DFT results

La2Y3PdPt (P-1); PBEsol; average nearest-neighbor distance around Pd (CN = 7) 2.946 Å